ZrVHg in I4mm / GGA-PBEsol / density 10.38 g/cm³ / mean distance to the nearest neighbour 2.898 Å / lattice constant a 2.913 Å / lattice constant c 12.92 Å / mean distance from the Zr site to its 12 nearest neighbours 2.988 Å
Co4 Ge1 Mg1 in P-6m2, No. 187 / GGA-PBE / volume 12.1 Å³/atom